First-principles data

Task: estimate the DFT-HSE06 result for CrVSe4 (space group #10) (remark: doubtful: it includes the strain energy of another functional's geometry).
Answer: energy of mixing ΔE_mix (reference states: VSe2 and CrSe2, both in space group P-3m1) -14.83 meV per atom